Simulation summary

Crystal & Space group & System & Functional & Result \\
\hline
tetragonal Fe$_{2}$ZnSi & P4/mmm, No. 123 & uniaxial strain ε = +3% along [001] & PET-OMat-S (machine-learned potential) & cell volume per atom 11.5 Å^3/atom \\
trigonal Ga$_{2}$BN$_{2}$Sb & P3m1, No. 156 & - & optB88-vdW & density of states within about 0.4 eV of the Fermi energy 0.108 states/eV per atom \\